DFT results

compound	space group	theory	remark	result
Cu2AuIn4	#12	DFT-PBEsol	-	ΔEf -0.1 eV per atom
CrHfPt6	P4/mmm	PET-OMat-S (machine-learned potential)	-	lowest optical phonon frequency at Γ (imaginary shown as negative) 80.17 cm^-1
ZnAl4P4S	#160	SevenNet-0 (machine-learned potential)	-	stiffness matrix element C44 27.33 GPa; Poisson's ratio νH in the Hill approximation 0.332; polycrystalline P-wave velocity 6.766 km/s; polycrystalline transverse sound velocity 3.390 km/s; θD^el 412.9 K
SrSnSe2	#26	PET-OMat-S (machine-learned potential)	-	ΔEf -1.3 eV per atom
AsSbSTe2	#44	DFT-PBEsol	-	calculated energy band gap 0.0 eV
C4H6O2Te2	#2	DFT-PBEsol	-	directionally averaged hole effective mass (harmonic mean) 1.470 m_e
CS2	#136	r²SCAN+D4	doubtful	directionally averaged hole effective mass (harmonic mean) 0.998 m_e
Mg4Ta2O9	#147	HSE06@PBE	-	calculated energy band gap 2.4 eV